- BaPdPbSi2 in I4mm: DFT-PBEsol bulk elastic modulus 74 GPa
- Si7C in Cm: vdW-DF3-opt2 V/N 17.5 A^3/atom